crystal	symmetry	system	functional	density of states within about 0.4 eV of the Fermi level [states/eV per atom]
NbRh3	Pm-3m	Pd substituting for Rh, 16.7% Pd	WC	0.646
monoclinic zirconium tantalum carbide (Zr<sub>4</sub>Ta<sub>2</sub>C<sub>5</sub>)	No. 12	-	HSE06	0.232